Crystal	Case	Theory	Remark	Result
amorphous InZnO_x (In/Zn = 1/3)	Zn atom (bonded to 3 O; to 4 O without the defect; 1.61 Å from the defect) at an O vacancy (charge 0; the missing O was bonded to 1 In and 3 Zn; nearest metals Zn at 1.6 Å, Zn at 1.8 Å, In at 1.9 Å, Zn at 3.1 Å and Zn at 3.2 Å)	r²SCAN	such values missed their lab check; a learned potential made the glass; it may ionize in a larger cell	quadrupole coupling C_Q of ⁶⁷Zn 24.7 MHz; field-gradient asymmetry η 0.50
amorphous InGaZnO4 of low density (4.75 g/cm³)	Zn atom (neighbours O at 1.94, 1.98, 1.99 and 2.44 Å; H at 1.78 Å; nearest metal Ga at 2.92 Å; 1.78 Å from the defect) at an O vacancy holding two H (charge 0; as two H on metals; the missing O was bonded to 2 In and 1 Zn; nearest metals In at 2.1 Å, In at 2.5 Å, Zn at 2.5 Å, Zn at 2.6 Å and Zn at 3.7 Å)	HSE06 on r2SCAN geometries	such values missed their lab check; a learned potential made the glass	quadrupole coupling C_Q of ⁶⁷Zn 14.4 MHz; field-gradient asymmetry η 0.81
In-Ga-Zn oxide (amorphous, 4:2:3 metal atomic ratio)	Zn atom (bonded to 4 O at 1.94 to 2.08 Å), pristine structure from quench run 6	LAK on r2SCAN geometries	such values missed their lab check; a learned potential made the glass	quadrupole coupling C_Q of ⁶⁷Zn -21.1 MHz
amorphous In-Zn oxide (In:Zn = 1:1)	Zn atom (bonded to 4 O at 1.91 to 2.11 Å), defect-free, quenched sample 1	r2SCAN with semicore states	such values missed their lab check; a learned potential made the glass	quadrupole coupling C_Q of ⁶⁷Zn 30.9 MHz